First-principles data

HSE06 hybrid DFT gives a (010) slab of GaV3O8 [Cm] (GaV3O8-terminated, with GaV3O8 beneath, from the bulk band edges) an electron affinity of 4.7 eV.
r2SCAN meta-GGA gives a (110) slab of AgZn2AlS4 [I-42m] (S-terminated, with 2 Zn beneath, from the bulk band edges) an electron affinity of 4.0 eV.
HSE06 hybrid DFT gives a (10-1) slab of ordered Zr0.5Ti0.5O2 [P2/c] (O-terminated, with ZrTiO2 beneath, from the bulk band edges) an electron affinity of 3.4 eV.
r2SCAN meta-GGA gives a (001) slab of lanthanum sulphate [C2/c] (terminated by half a layer of O, with O beneath, from the bulk band edges) an electron affinity of 2.5 eV.
HSE06 hybrid DFT gives a (01-1) slab of CuSeO4·5H2O [P-1] (terminated by H (out of SeH), with OH (out of O2H), O (out of OH), H, H (out of OH), O (out of O2H), OH, Se (out of SeH) and H beneath, from the bulk band edges) an electron affinity of 3.2 eV.
HSE06 hybrid DFT predicts that a (110) slab of ordered Mg0.25Zn0.75F2 [Cm] (F-terminated, with F and Zn beneath, from the bulk band edges) has an electron affinity of 3.1 eV.
HSE06 hybrid DFT gives a (101) slab of AgCuInGaTe4 [I-4] (Cu-terminated, with Te beneath, from the bulk band edges) an electron affinity of 4.2 eV.
r2SCAN meta-GGA gives a (110) slab of Cu2CdSiTe2S2 [C2] (terminated by half a layer of Te, with Cd beneath, from the bulk band edges) an electron affinity of 4.0 eV.
r2SCAN meta-GGA predicts that a (110) slab of Ba3BiRuIrO9 [Cc] (terminated by BaBi0.5 (out of Ba2Bi2), with O and 2 O beneath, from the bulk band edges) has an electron affinity of 2.7 eV.
HSE06 hybrid DFT gives the (11-21) surface of CdI2-type TiCl2 [P-3m1] (ending in half a plane of Cl over half a plane of Ti, half a plane of Cl and Cl, from the bulk band edges) an electron affinity of 2.5 eV.
r2SCAN meta-GGA predicts that a (100) slab of Ru2HfSi [Fm-3m] (terminated by half a layer of Ru, with HfSi beneath, from the bulk band edges) has an electron affinity of 2.9 eV.
HSE06 hybrid DFT gives a (001) slab of SrAu2SiTe4 [I222] (terminated by 2 Te, with SrAu2Si beneath, from the bulk band edges) an electron affinity of 4.6 eV.
r2SCAN+rVV10 gives the (010) surface of BaAl4Se7 [Pc] (ending in Se (out of 3 Se) over Se, from the bulk band edges) an electron affinity of 3.5 eV.
r2SCAN+rVV10 predicts that a (011) slab of SrGa2Te4 [Cccm] (terminated by 2 Te, with SrGa2 beneath, from the bulk band edges) has an electron affinity of 4.9 eV.
HSE06 hybrid DFT gives a (201) slab of barium metatantalate [Pmma] (terminated by half a layer of O, with TaO beneath, from the bulk band edges) an electron affinity of 3.4 eV.
r2SCAN meta-GGA gives a (100) slab of rubidium tetrafluoroaluminate [P4/mbm] (F-terminated, with RbAlF2 beneath, from the bulk band edges) an electron affinity of 0.1 eV.